Calculated properties

Within DFT (r2SCAN), the 197Au Mössbauer spectrum of AuCa$_{3}$ (Cmcm) is found to have an Au quadrupole splitting of 1.16 mm/s, a principal EFG component V$_{zz}$ at the Au site of 10.8 ×10²¹ V/m² and an Au-site field-gradient asymmetry parameter of 0.27.
The 197Au Mössbauer spectrum of AuIn$_{4}$ (Ccce) was studied in DFT (r2SCAN), where its Au quadrupole splitting equals -0.10 mm/s, its principal EFG component V$_{zz}$ at the Au site equals -0.91 ×10²¹ V/m² and its Au-site field-gradient asymmetry parameter equals 0.36.